{"formula": "Pb2SeTe", "sg": "Pmn21", "case": "(110) surface, 12.6 Å film", "xc": "DFT-LDA", "remark": "doubtful: it includes the strain energy of another functional's geometry", "surface energy [J/m²]": 0.47}
{"formula": "Ba2 Bi1 Nb1 O6 (010) surface", "sg": "C2/m, No. 12", "case": "9.0-Å-thick slab", "xc": "hybrid DFT (HSE06)", "surface energy [J/m²]": 0.75}
{"formula": "TiRu4Ge3", "sg": "I4/mmm", "case": "(100) surface, 6.4 Å film", "xc": "DFT (PBEsol)", "surface energy [J/m²]": 1.82}
{"formula": "CaZrIr2", "sg": "P4/mmm", "case": "(110) surface, 11.4 Å film", "xc": "DFT (r2SCAN)", "surface energy [J/m²]": 1.73}
{"formula": "V4CrCo", "sg": "P4/mmm", "case": "(110) surface, 8.2 Å film", "xc": "PET-OMat-S (machine-learned potential)", "surface energy [J/m²]": 2.65}
{"formula": "Co1 Ni1 Pd1 (100) surface", "sg": "C2/m, No. 12", "case": "15.9-Å-thick slab", "xc": "EAM (force field)", "surface energy [J/m²]": 1.67}
{"formula": "La6GeTe3S2", "sg": "C2/m", "case": "(010) surface, 6.4 Å film", "xc": "DFT (PBEsol)", "surface energy [J/m²]": 0.87}
{"formula": "strontium arsenide (010) surface", "sg": "Immm, No. 71", "case": "6.0-Å-thick slab", "xc": "TM", "remark": "doubtful: it includes the strain energy of another functional's geometry", "surface energy [J/m²]": 0.46}
{"formula": "AgAlSe2", "sg": "R-3m", "case": "(10-10) surface, 4.3 Å film", "xc": "DFT-LDA", "remark": "doubtful: it includes the strain energy of another functional's geometry", "surface energy [J/m²]": 0.86}
{"formula": "dicopper tin trisulfide (100) surface", "sg": "Cmc21, No. 36", "case": "17.0-Å-thick slab", "xc": "PET-MAD-S 1.6 (machine-learned potential)", "surface energy [J/m²]": 0.30}
{"formula": "K2Na2HgAs2", "sg": "R-3m", "case": "(11-20) surface, 8.0 Å film", "xc": "DFT (r2SCAN)", "surface energy [J/m²]": 0.30}
{"formula": "Ir1 Pt3 Sb8 (0001) surface", "sg": "R-3, No. 148", "case": "11.2-Å-thick slab", "xc": "MS-B86bl", "remark": "doubtful: it includes the strain energy of another functional's geometry", "surface energy [J/m²]": 1.04}